Calculated properties

[ωB97M-V//ωB97X-D3(BJ)] gaseous SnH(SiH3), name: hydrido(silyl)tin: Sn 5p share of the orbital emptied by vertical ionization = 51 %, Si 3p share of the orbital emptied by vertical ionization = 19 %, Sn 5s share of the orbital emptied by vertical ionization = 16 %, H 1s share of the orbital emptied by vertical ionization = 9 %, share of the orbital emptied by vertical ionization that lies outside the free atoms' occupied shells = 4 %, root-mean-square radius of the orbital emptied by vertical ionization = 2.0 Å
[B2GP-PLYP-D3(BJ)//ωB97X-D3(BJ)] the gas-phase dissociative ionization e⁻ + InMe2Et → InMeEt + CH3⁺ + 2 e⁻ (remark: not checked against measurements): thermochemical threshold energy at 0 K = 12.38 eV
[r2SCAN ΔSCF] Ga2O3 in the amorphous phase, Ga atom (neighbours O at 1.83, 1.87 and 1.91 Å; H at 1.54 Å; nearest metal Ga at 3.10 Å; 1.54 Å from the defect) at interstitial H (charge -1; as H on metal; nearest metals Ga at 1.5 Å, Ga at 1.9 Å, Ga at 2.9 Å, Ga at 3.2 Å and Ga at 3.3 Å) (remark: not checked against measurements; a learned potential made the glass; usually not the lowest form at this charge; without the cell's charged background, about 0.2 eV higher per unit of positive charge): core-level Ga 2p binding-energy shift (relative to its element's mean in the defect-free film) = -0.16 eV
[HSE06+rVV10 on r2SCAN+rVV10 geometries] Sb/h-BN free-standing monolayer with a pentagon-heptagon grain boundary, tilt angle 21.8°, homoelemental B-B bonds (one Sb atom) (remark: not checked against measurements): barrier to pass through the sheet from where it lands (from above) = 6.28 eV, barrier to pass through the sheet from where it lands (from below) = 6.28 eV